Computed values

Compound; System; Functional; Remark; log₁₀ of the desorption rate coefficient in s⁻¹ at 200 °C; log₁₀ of the desorption rate coefficient in s⁻¹ at 300 °C; log₁₀ of the desorption rate coefficient in s⁻¹ at 400 °C
CH2CHCCH/Ni2Al3(10-11) (Al-terminated); -; detailed balance with unit sticking on optB88-vdW//rev-vdW-DF2; the same calculation in rev-vdW-DF2 missed its lab check on binding energies; -19.3; -12.6; -7.9
adsorbed Al(CH3CH(CH2)CH3)2[MeC(NMe)2] on the aluminum/ruthenium-terminated (110) surface of RuAl; Me-amd: N,N'-dimethylacetamidinate; detailed balance with unit sticking on r²SCAN+rVV10//rev-vdW-DF2; "the same calculation in rev-vdW-DF2 missed its lab check on binding energies; the slab's lower magnetic state isn't used"; -11.6; -5.8; -1.7
Ti(C6H6)2 on Si/Ti-terminated Ti5Si3(0001); -; detailed balance with unit sticking on optB88-vdW//rev-vdW-DF2; the same calculation in rev-vdW-DF2 missed its lab check on binding energies; -7.9; -3.3; 0.0
CH3F* on TiSi2(131) (C54 phase, Si/Ti termination, cell with a < b < c); -; detailed balance with unit sticking on rev-vdW-DF2; this method missed its lab check on binding energies; 7.3; 8.5; 9.4
C6H6 adsorbed on the Pt(111) surface; -; detailed balance with unit sticking on rev-vdW-DF2; this method missed its lab check on binding energies; -3.5; 0.2; 2.8
Mo(CO)6/Mo5Si3(110) (Si-terminated); -; detailed balance with unit sticking on optB88-vdW//rev-vdW-DF2; the same calculation in rev-vdW-DF2 missed its lab check on binding energies; 11.6; 12.4; 12.8
SiCl3CH3 adsorbate on a Mo/Si-terminated (110) slab of tetragonal MoSi2; -; detailed balance with unit sticking on optB88-vdW//rev-vdW-DF2; the same calculation in rev-vdW-DF2 missed its lab check on binding energies; -1.1; 2.0; 4.1
RhCl3 adsorbed on the Rh(100) surface; -; detailed balance with unit sticking on RPBE//rev-vdW-DF2; "the same calculation in rev-vdW-DF2 missed its lab check on binding energies; a pose with a barely broken bond is lower; some starts fell apart, so it may be short-lived"; -17.9; -11.5; -7.1
HCN* on Al/Cu-terminated η2-CuAl(001), Miller indices in the b < c < a setting; -; detailed balance with unit sticking on r²SCAN+rVV10//rev-vdW-DF2; the same calculation in rev-vdW-DF2 missed its lab check on binding energies; 2.6; 5.0; 6.7
CO on Hf/N-terminated HfN(100); -; detailed balance with unit sticking on RPBE//rev-vdW-DF2; the same calculation in rev-vdW-DF2 missed its lab check on binding energies; 7.0; 8.4; 9.4
Ir(CO)2(acac) adsorbed on the (100) facet of Ir; acac: acetylacetonate; detailed balance with unit sticking on rev-vdW-DF2; this method missed its lab check on binding energies; -17.8; -11.4; -6.9
AlH2(N(CH3)2) adsorbed on Al-terminated D023-ZrAl3(110); -; detailed balance with unit sticking on r²SCAN+rVV10//rev-vdW-DF2; the same calculation in rev-vdW-DF2 missed its lab check on binding energies; -10.7; -5.7; -2.3
Al(N(CH3)2)2I adsorbed on Al/Cu-terminated θ-CuAl2(101); -; detailed balance with unit sticking on r²SCAN+rVV10//rev-vdW-DF2; the same calculation in rev-vdW-DF2 missed its lab check on binding energies; -9.2; -4.1; -0.6
Zr(CH3)2Cp2 adsorbed on Si-terminated ZrSi2(021) (axes c < a < b); -; detailed balance with unit sticking on r²SCAN+rVV10//rev-vdW-DF2; the same calculation in rev-vdW-DF2 missed its lab check on binding energies; 4.3; 6.7; 8.4
SiF4/HfSi(210) (Si termination, lattice parameters b < c < a); -; detailed balance with unit sticking on rev-vdW-DF2; this method missed its lab check on binding energies; 11.7; 12.2; 12.5
Hacac adsorbed on Co/Si-terminated CoSi2(110); Hacac: acetylacetone (enol); detailed balance with unit sticking on optB88-vdW//rev-vdW-DF2; the same calculation in rev-vdW-DF2 missed its lab check on binding energies; 3.1; 6.1; 8.2
Ru(dmpd)2 adsorbed on Ru(10-11); dmpd: 2,4-dimethylpentadienyl; detailed balance with unit sticking on r²SCAN+rVV10//rev-vdW-DF2; the same calculation in rev-vdW-DF2 missed its lab check on binding energies; -7.4; -3.0; 0.0
CH2NH/NiAl(100) (Al-terminated); -; detailed balance with unit sticking on r²SCAN+rVV10//rev-vdW-DF2; the same calculation in rev-vdW-DF2 missed its lab check on binding energies; -14.2; -8.6; -4.7
Si(CH3)3(OH) adsorbed on the W(110) surface; -; detailed balance with unit sticking on optB88-vdW//rev-vdW-DF2; the same calculation in rev-vdW-DF2 missed its lab check on binding energies; 5.5; 7.4; 8.7
CH3CH(CH3)NCCH2 on (010)-oriented NiSi with a mixed Ni/Si terminating layer (crystal axes chosen so that b < a < c); -; detailed balance with unit sticking on RPBE//rev-vdW-DF2; the same calculation in rev-vdW-DF2 missed its lab check on binding energies; 4.4; 7.0; 8.8